Simulation summary

Formula  Case  Theory  Remark  Isotropic part of the ¹⁷O hyperfine tensor [MHz]  Anisotropic part b of the ¹⁷O hyperfine interaction (A∥ = a_iso + 2b) [MHz]  Quadrupolar coupling constant χ of oxygen-17 [MHz]  η_EFG  N↑ − N↓ in the atom's Voronoi cell [electrons]  net s-electron spin within the atom's projector augmented-wave sphere [electrons]
baddeleyite (zirconia)  carbon interstitial defect (C_i), charge -1, spin 1/2, about C1 symmetry, nucleus: O with 3 Zr at 2.06 to 2.10 Å, 3.58 Å from the atom with the most spin  HSE  this charge is never the stable one  -4.58  -2.90  -1.06  0.51  0.018  0.001